With HSE06, on the structure from r²SCAN, of the electrons alone, at long wavelengths, we obtain for AgNbO3 (silver niobate) (R3c) a birefringence in HSE06 of 0.120 and a refractive index in HSE06 of 2.330.
Calculations on Ca(ClO2)2 (calcium chlorite) (C2) with HSE06, on the structure from r²SCAN, of the electrons alone, at long wavelengths yield a birefringence in HSE06 of 0.199 and a refractive index in HSE06 of 1.590.
With HSE06, on the structure from r²SCAN, of the electrons alone, at long wavelengths, we obtain for K2HfAs2O6 (R-3m) a birefringence in HSE06 of 0.252 and a refractive index in HSE06 of 1.809.
Calculations on SrICl (Pnma) with HSE06, on the structure from r²SCAN+rVV10, of the electrons alone, at long wavelengths yield a birefringence in HSE06 of 0.009 and a refractive index in HSE06 of 1.925.
Calculations on rhombohedral BiAlO3 (R3c) with HSE06, on the structure from r²SCAN, of the electrons alone, at long wavelengths yield a birefringence in HSE06 of 0.048 and a refractive index in HSE06 of 2.280.